compound	symmetry	system	method	cleavage energy [J/m²]
hexagonal bismuth telluride chloride	P6$_3$mc	sheet, 3 monolayers	PBE+D3(BJ)	0.39
monoclinic BiSbSeTe$_2$	Pm	sheet, 1-layer-thick film	PET-OMAD-S+D3(BJ) (machine-learned potential)	0.76